Calculated properties

Compound; Space group; System; Functional; Remark; Result
first transition state in the aqueous oxidation of the Si-Si bond of Si(OH)3-SiH2OH (a cluster model of silicon) by peracetic acid; -; "3 further explicit waters, etchant at 1 mol/L, multistep oxidation; at this point: Si-O forms"; B3LYP-D4/C-PCM; -; "length of the Si–Si bond to the leaving group 2.350 Å; magnitude of the unstable-mode frequency 35 cm-1"
rutile TiO2 with 2 Y for Ti and 1 Mo for Ti in 16 formula units; -; lowest arrangement found, stress-free, space group P1; DFT-PBEsol; "not checked against measurements; the rutile cell is partly reconstructed; the rutile cell can't hold a distortion that may lower it"; "softest optical mode frequency at Γ (48 atoms per cell, LO-TO splitting not included) 46 cm-1; max. optical phonon freq. at Γ (48-atom cell, no NAC) 842 cm-1"
In-Ga-O in the amorphous phase (In:Ga at. ratio 1:2); -; "Ga atom (bonded to 5 O; to 4 O without the defect; 3.47 Å from the defect) at an O vacancy (charge +2; the missing O was bonded to 3 Ga; nearest metals Ga at 1.8 Å, Ga at 2.1 Å, Ga at 2.8 Å, In at 3.1 Å and Ga at 3.5 Å)"; HSE06 on r2SCAN geometries; "such values missed their lab check; a learned potential made the glass"; ⁷¹Ga quadrupole coupling C_Q (eQV_zz/h) -22.9 MHz
rhodium (100) surface, bare before adsorption, with 13.9 × 10¹⁴ F atoms/cm² adsorbed; -; 1.15 nm² surface cell; r2SCAN+rVV10; "from a provisional projection; its electronic state is in doubt"; "initial mean ICOHP of intact Rh–Rh backbonds, surface Rh later bonded to 2 added F -1.33 eV; mean ICOHP of the intact Rh–Rh back bonds after modification, for surface Rh bonded to 2 added F -1.14 eV"
BN; F-43m; Si on B's site next to interstitial H, charge +1, spin 1/2, about C3v symmetry, nucleus: N with 4 B at 1.57 Å, 3.16 Å from the atom with the most spin, mean of 3 alike; r2SCAN on HSE06 geometries; "this charge is never the stable one; in a test radical the isotropic part was over 25% off the all-electron value"; "¹⁴N isotropic hyperfine coupling constant 4.66 MHz; nitrogen-14 anisotropic hyperfine parameter (A∥ − a)/2 0.18 MHz"
MoOBr₂(ads) → MoBr₂(ads) + O(ads) on tetragonal MoSi₂(110) (Mo/Si termination); -; -; optB88-vdW//rev-vdW-DF2; the same calculation in rev-vdW-DF2 missed its lab check; activation energy from the adsorbed reactant 0.96 eV
ScAl₇N₈; Cm, #8; Pt at the Al position (Pt_{Al}), ordered-alloy cell, site 2a, N coordination number 4, mean interatomic distance to these N atoms 1.91 Å; DD-RSH-CAM; -; "Pt–N nearest-neighbour bond length for charge -3 2.08 Å; off-center distance of the Pt dopant, charge state -3 0.63 Å"
Ru at the Cu(111)/Ta-terminated rock-salt TaN(111) coincidence interface; -; site of lowest segregation energy, one solute atom per 0.72 nm², near-coincidence match of 13:9 surface cells, in-plane rotation 13.9°, misfit accommodated by straining TaN -2.3% and -2.3%; DFT (r2SCAN); "an idealized interface, with no sites tried inside the TaN; the partner has distorted"; "solute-to-nearest-Ta distance for the Ru solute 2.45 Å; solute-to-nearest-Cu distance for the Ru solute 2.52 Å; net Bader charge of the Ru solute -0.66 e; Voronoi volume of the Ru solute 13.1 Å³"
α-Al2O3; R-3c; Ca on Al's site next to interstitial H, charge +2, spin 1, about C1 symmetry, nucleus: Ca with 6 O at 2.08 to 2.42 Å, part of the defect, 4.11 Å from the atom with the most spin; DD-PBE0 on HSE06 geometries; -; "CQ(⁴³Ca) 4.96 MHz; local spin population from Voronoi analysis 0.027 electrons"
RuO4 adsorbed on hydroxylated wurtzite ZnO(0001), with 5.6 bridging OH per nm²; -; coverage 0.92 per nm², intact; r2SCAN+rVV10; "the gap nearly closes, so it's sensitive to the cell and method; the slab has an unscreened polarization field; a bond of the surface opens"; "surface deformation energy 0.46 eV; adsorbate contribution to the deformation energy 0.27 eV; adsorbate-surface interaction energy relative to the deformed fragments -1.92 eV; ΔEc,nl on adsorption (nonlocal dispersion term) -0.35 eV; ΔZPE_ads -0.02 eV; maximum harmonic frequency of the adsorbate 937 cm-1"
low-density amorphous InGaZnO₄ (4.75 g/cm³); -; "Zn atom (neighbours O at 1.86, 1.93, 2.05 and 2.08 Å; nearest metal In at 2.84 Å; 2.71 Å from the defect) at an O vacancy (charge +2; the missing O was bonded to 2 Ga and 2 Zn; nearest metals Ga at 1.7 Å, Zn at 2.1 Å, Ga at 2.5 Å, Zn at 2.7 Å and Ga at 3.1 Å)"; LAK on r2SCAN geometries; "such values missed their lab check; a learned potential made the glass; includes a lasting rearrangement of the glass"; "QCC C_Q for Zn-67 -26.6 MHz; ηQ 0.68"
aqueous conversion of [Ce(C2H6O2)(H2O)6]³⁺ (distorted square antiprismatic, doublet, ligand bound by 2 alcohol OH, protonated at coordinated alcohol O ×2) to [Ce(C2H6O2)(H2O)8]³⁺ (tricapped trigonal prismatic, doublet, ligand bound by 1 alcohol OH, protonated at alcohol O and coordinated alcohol O); -; "balanced by liquid water; ligand, in any protonation state: ethylene glycol"; ωB97M-V/SMD//B3LYP-D4 with no outer waters; not checked against measurements; ΔG° at 25 °C 3.5 kJ/mol
non-crystalline In–Ga–Zn oxide with [In]:[Ga]:[Zn] = 10:1:1; -; "In atom (bonded to 5 O; 3.75 Å from the defect) at interstitial H (charge -1; as a hydroxyl; nearest metals In at 2.7 Å, In at 2.8 Å, Zn at 2.9 Å, In at 3.2 Å and In at 3.3 Å)"; DFT (r2SCAN); "not checked against measurements; a learned potential made the glass; it may ionize in a larger cell; metals trap two of the electrons, and in HSE06 such forms are almost never as stable as charge +1; without the cell's charged background, about 0.2 eV higher per unit of positive charge; with the core hole its sign may differ"; "initial-state chemical shift of the In 1s binding energy from its mean in the defect-free film 0.39 eV; initial-state contribution to the In 1s binding energy shift, referenced to the same atom with no defect present 0.05 eV"
hydroxylated α-cristobalite SiO₂(101) with 4.9 single silanols per nm²; -; "reaction O-Ni(C5H5)* + NH3 → O-Ni(NH2)* + CpH (co-reactant's ligand exchange; following O-H* + NiCp2 → O-Ni(C5H5)* + CpH; the grafted Ni is bonded to one O of the surface), 1.63 nm² surface cell"; transition-state theory on r2SCAN+rVV10; "this method missed its lab check on barriers; the products lie above the transition state"; base-10 logarithm of the rate constant (s⁻¹) at 400 °C, with the adsorbed state as the initial state -1.8
β-Si₃N₄(0001) with surface densities of 6.0 nm⁻² for NH₂ and 6.0 nm⁻² for NH; -; band of the wag of NH2 bonded to Si (3 modes per cell), cell area 1.5 nm²; r2SCAN+rVV10; less sure, as it couples to atoms that were held; relative weight of the specified vibration in the band 58 %
a single Ru adatom at an A step (with a square microfacet) of Hf(0001); -; -; DFT-PBEsol; -; energy change for attachment to the step from the lower terrace, relative to the terrace site -1.117 eV